chromium jarosite (KCr3(SO4)2(OH)6): calculated and measured properties

### Curie-Weiss temperature
| source | value | notes |
|---|---|---|
| r²SCAN+U | -19 K | calculated |
| experiment | -70 K | jarosite |
| experiment | -54 K | jarosite |